{"formula": "Ir2Si(010) on HoNiSb(110)", "xc": "r2SCAN+rVV10", "shortest nearest-neighbour distance across the interface [Å]": 2.22, "interfacial dipole energy [eV]": 1.61}
{"formula": "BAs(100) on LuN(100)", "xc": "r2SCAN+rVV10", "ideal work of separation [J/m2]": 2.09, "shortest nearest-neighbour distance across the interface [Å]": 1.47, "interfacial dipole energy [eV]": 1.95}
{"formula": "ScS(100) on NaF(100)", "xc": "r2SCAN+rVV10", "shortest nearest-neighbour distance across the interface [Å]": 2.98, "interfacial dipole energy [eV]": 0.668}
{"formula": "Ta2AlC(0001) on LuRh2(111)", "xc": "r2SCAN+rVV10", "ideal work of separation [J/m2]": 5.59, "shortest nearest-neighbour distance across the interface [Å]": 2.64, "contact potential difference Φ(film) − Φ(substrate) [eV]": -0.0485}
{"formula": "Pd3Zr/a-SiO2 stack", "xc": "r2SCAN with HSE06 band edges", "remark": "a learned potential made the glass; doubtful", "EF − Ev at the interface [eV]": 4.99}
{"formula": "I4/mmm TiH2(101) on Fm-3m Cu(100), fit 4", "xc": "r2SCAN+rVV10", "ideal work of separation [J/m2]": 2.49, "shortest nearest-neighbour distance across the interface [Å]": 1.71, "contact potential difference Φ(film) − Φ(substrate) [eV]": -0.321}
{"formula": "Al4PdYGe2", "sg": "R-3m, rhombohedral", "xc": "r²SCAN", "net spin moment [μB per atom]": 0.0}
{"formula": "TbN(100)/rhombohedral Al2O3(01-12) junction", "xc": "r2SCAN+rVV10 with HSE06 band edges", "remark": "4f levels left out", "valence-band offset (film minus the substrate) [eV]": 3.05, "conduction-band offset (film minus the substrate) [eV]": -4.42}
{"formula": "P21/c Ba2TiO4(001) on Pm-3m SrTiO3(100)", "xc": "r2SCAN+rVV10 with HSE06 band edges", "valence-band offset (film minus the substrate) [eV]": -0.0838, "conduction-band offset (film minus the substrate) [eV]": 2.35}
{"formula": "amorphous SiO2/HfO2 with a mixed-oxide dipole layer (75% Ga, 25% Ac)", "xc": "r²SCAN", "remark": "a learned potential made the glass", "ΔVt [V]": -0.104, "added stack thickness Δt [Å]": 2.38, "excess energy per cation over the crystalline oxide [eV]": -0.037}
{"formula": "La2O2Te", "sg": "I4/mmm", "xc": "r²SCAN", "net spin moment [μB per atom]": 0.0}
{"formula": "Au3Nb/a-ZrO2 stack", "xc": "r2SCAN with HSE06 band edges", "remark": "a learned potential made the glass; doubtful", "EF − Ev at the interface [eV]": 3.41}
{"formula": "tetragonal MoO2(100) on TlSbTe2(11-20)", "xc": "r2SCAN+rVV10", "shortest nearest-neighbour distance across the interface [Å]": 2.72, "interfacial dipole energy [eV]": 1.65}
{"formula": "BP(110) covered by MoSi2", "xc": "r2SCAN with HSE06 band edges", "remark": "this method failed a lab check: a barrier's change between two contacts on one III–V crystal; this method failed a lab check: a barrier's change between two nitrides or other such compounds on Si or Ge", "Ec − EF at the interface [eV]": 1.53, "EF − Ev at the interface [eV]": 0.419}
{"formula": "Sn(110) on LiF(100)", "xc": "r2SCAN+rVV10", "remark": "this method failed a lab check: work of separation", "ideal work of separation [J/m2]": 0.229}
{"formula": "Pca21 ZrO2(210) on P63mc GaN(11-20)", "xc": "r2SCAN+rVV10 with HSE06 band edges", "valence-band offset (film minus the substrate) [eV]": -1.47, "conduction-band offset (film minus the substrate) [eV]": 0.829, "observed": "the interface of GaN with ZrO2: valence band offset 1 eV (GaN's edge is the higher, film, ZrO2 by atomic layer deposition, XPS), conduction band offset 1.2 eV (ZrO2's edge is the higher, film, ZrO2 by atomic layer deposition, XPS)"}